Formula & System & Theory & Remark & Result \\
\hline
gas-phase dissociative ionization e⁻ + Sc(OEt)3 → Sc(OEt)2 + OEt⁺ (rearranged) + 2 e⁻ & - & r2SCAN-D4//ωB97X-D3(BJ) & not checked against measurements & 0 K thermochemical threshold energy 11.09 eV \\
Langmuir–Hinshelwood step H$_2$O* + Cl* → HCl* + OH* on the (0001) surface of Ru precovered with 5.9 Cl per nm² & surface cell area 1.02 nm² & rev-vdW-DF2 & - & O-H bond length in the transition state (breaking bond) 1.34 Å; forming H-Cl bond distance at the TS 1.45 Å; modulus of the imaginary harmonic frequency of the transition structure on a rigid slab 134 cm^-1; net atomic Bader charges summed over the adsorbate in the transition state -0.56 e; ΔZPE‡ (forward) -0.17 eV \\